Σ73 (1 1 12)[1-10] symmetric tilt grain boundary in bcc W
functional: DFT-r2SCAN
remark: not checked against measurements; may depend on the cell's size
work of separation, W_sep: 6.35 J/m²

Σ39 (752)[-111] symmetric tilt grain boundary in fcc Al
functional: DFT-r2SCAN
remark: not checked against measurements; the work of separation may be too high
work of separation, W_sep: 1.56 J/m²

(111) twin boundary in MnP-type NiSi
functional: RPBE
remark: not checked against measurements; the cut leaves faces that lie above the crystal's plain ones
work of separation, W_sep: 2.44 J/m²

diamond-structure Si asymmetric tilt GB (Σ = 3, GB planes (22-1) and (001), tilt axis [1-10])
functional: DFT-HSE06
remark: not checked against measurements
work of separation, W_sep: 2.61 J/m²

the Σ3 (552)/(112)[1-10] asymmetric tilt grain boundary in bcc Mo
functional: DFT-PBEsol
remark: not checked against measurements
work of separation, W_sep: 4.76 J/m²

the (11-27) twin boundary in WC-type TaN
functional: DFT-PBEsol
remark: not checked against measurements
work of separation, W_sep: 4.47 J/m²

[1-10] symmetric tilt grain boundary Σ67(337) in FCC Au
functional: DFT-PBEsol
remark: not checked against measurements; a lower structure may exist; the work of separation may be too high; may not be converged; may depend on the cell's size
work of separation, W_sep: 1.99 J/m²

Σ9 (7 7 10)/(-1 -1 14)[1-10] asymmetric tilt grain boundary in bcc Ta
functional: DFT-r2SCAN
remark: not checked against measurements; the work of separation may be too high; may not be converged; may depend on the cell's size
work of separation, W_sep: 4.50 J/m²

Σ5 (210)[001] symmetric tilt grain boundary in C11b WSi2
functional: DFT-r2SCAN
remark: not checked against measurements
work of separation, W_sep: 3.49 J/m²

fcc Cu grain boundary (Σ13, symmetric tilt, rotation axis [-111], GB plane (431))
functional: DFT-r2SCAN
remark: not checked against measurements
work of separation, W_sep: 2.81 J/m²

the (40-41) twin boundary in WC-type WC
functional: DFT-PBEsol
remark: not checked against measurements; a lower structure may exist
work of separation, W_sep: 4.95 J/m²

Σ9 (114)[1-10] symmetric tilt grain boundary in CsCl-type RuAl
functional: DFT-PBEsol
remark: not checked against measurements
work of separation, W_sep: 4.10 J/m²

S at 7 atoms per nm² sandwiched between hcp Ru(0001) leads, bottom-to-top order, close-packed directions parallel
functional: DFT-PBEsol
remark: the same calculation in r2SCAN missed its lab check; an idealized interface; the parted faces rebuild; a lower structure may exist
minimum work of separation: 3.39 J/m²

fcc Cu(111)/Cl/hcp Ru(0001) interface (6.8 interlayer atoms/nm²), bottom-up sequence, lattice matching 13:12 (surface cells), largest strain 1.4%, in-plane rotation of close-packed rows 16° per successive crystal
functional: DFT-r2SCAN
remark: this method missed its lab check; an idealized interface
minimum work of separation: 0.80 J/m²

the Σ77 (645)[11-2] symmetric tilt grain boundary in fcc Rh
functional: DFT-PBEsol
remark: not checked against measurements
work of separation, W_sep: 3.97 J/m²

the Σ83 (735)[11-2] symmetric tilt grain boundary in CsCl-type RhAl
functional: DFT-r2SCAN
remark: not checked against measurements
work of separation, W_sep: 3.05 J/m²